Computed values

Br in place of one Si atom in the top plane of the Si-terminated hexagonal MoSi2(10-11) surface, Br displaced from the lattice site after relaxation; BEEF-vdW on rescaled rev-vdW-DF2 geometries (remark: the same calculation in rev-vdW-DF2 missed its lab check on pure metals); E_f(Br_Si) vs. HBr(g) − 0.5 H₂(g) and solid Si: -0.43 eV; segregation energy ΔE_seg referenced to a like site 4.5 Å beneath the surface (negative values favour this site): -5.03 eV
Ag substituting for one Ti atom at a depth of 1.0 Å in Si-terminated C54 TiSi₂(111), shortest axis a, longest axis c; rev-vdW-DF2 (remark: this method missed its lab check on pure metals; the clean surface is partly reconstructed); substitutional energy of Ag at the Ti site (μ_Ag and μ_Ti from the pure solids): 2.25 eV; segregation energy ΔE_seg referenced to a like site 4.7 Å beneath the surface (negative values favour this site): -1.17 eV
one Si dopant at a first-layer Cu lattice site of the Cu(111) slab; rev-vdW-DF2 (remark: this method missed its lab check on pure metals); substitutional energy of Si at the Cu site (μ_Si and μ_Cu from the pure solids): -0.54 eV; segregation energy ΔE_seg referenced to a like site 4.1 Å beneath the surface (negative values favour this site): -0.29 eV
Ti-substituted CoSi₂(111) (Si-terminated, one Si → Ti, site depth 1.5 Å); rev-vdW-DF2 (remark: this method missed its lab check on pure metals; the thin clean slab is slightly more stable with its upper planes slid); substitutional energy of Ti at the Si site (μ_Ti and μ_Si from the pure solids): -0.29 eV; segregation energy ΔE_seg referenced to a like site 6.1 Å beneath the surface (negative values favour this site): -0.05 eV
Sb_Pd defect 1.9 Å below the Pd(100) surface; BEEF-vdW on rescaled rev-vdW-DF2 geometries (remark: the same calculation in rev-vdW-DF2 missed its lab check on pure metals); ΔE for host + SbH₃(g) → host with Sb in place of one Pd + 3/2 H₂(g) + Pd(s): -3.44 eV; segregation energy ΔE_seg referenced to a like site 3.9 Å beneath the surface (negative values favour this site): -0.07 eV
Ru_Rh defect 3.7 Å below the Rh(100) surface; r²SCAN+rVV10 on rescaled rev-vdW-DF2 geometries (remark: the same calculation in rev-vdW-DF2 missed its lab check on pure metals); substitutional energy of Ru at the Rh site (μ_Ru and μ_Rh from the pure solids): 0.07 eV
substitutional Br at a site 4.4 Å below the W(110) surface; r²SCAN+rVV10 on rescaled rev-vdW-DF2 geometries (remark: the same calculation in rev-vdW-DF2 missed its lab check on pure metals); E_f(Br_W) vs. HBr(g) − 0.5 H₂(g) and solid W: 5.47 eV
one N dopant at a first-layer Mo lattice site of the Mo(110) slab, N displaced from the lattice site after relaxation; rev-vdW-DF2 (remark: this method missed its lab check on pure metals; metastable, as the impurity lies lower away from the site); ΔE for host + NH₃(g) → host with N in place of one Mo + 3/2 H₂(g) + Mo(s): 0.39 eV; segregation energy ΔE_seg referenced to a like site 4.4 Å beneath the surface (negative values favour this site): -1.80 eV
Zn in place of one Ru atom 0.7 Å below the Ru(10-10) surface; rev-vdW-DF2 (remark: this method missed its lab check on pure metals); substitutional energy of Zn at the Ru site (μ_Zn and μ_Ru from the pure solids): -0.48 eV; segregation energy ΔE_seg referenced to a like site 4.6 Å beneath the surface (negative values favour this site): -0.99 eV
P-substituted TaSi₂(10-12) (Si-terminated, one Si → P, site depth 4.2 Å); BEEF-vdW on rescaled rev-vdW-DF2 geometries (remark: the same calculation in rev-vdW-DF2 missed its lab check on pure metals); ΔE for host + PH₃(g) → host with P in place of one Si + 3/2 H₂(g) + Si(s): -0.21 eV
N in place of one Ir atom 2.2 Å below the Ir(111) surface, N relaxes off the site; RPBE on rescaled rev-vdW-DF2 geometries (remark: the same calculation in rev-vdW-DF2 missed its lab check on pure metals); ΔE for host + NH₃(g) → host with N in place of one Ir + 3/2 H₂(g) + Ir(s): 4.06 eV; segregation energy ΔE_seg referenced to a like site 4.4 Å beneath the surface (negative values favour this site): -0.67 eV
W in place of one Si atom in the top plane of the Co/Si-terminated CoSi(100) surface; BEEF-vdW on rescaled rev-vdW-DF2 geometries (remark: the same calculation in rev-vdW-DF2 missed its lab check on pure metals; the clean slab may be magnetic); substitutional energy of W at the Si site (μ_W and μ_Si from the pure solids): 2.32 eV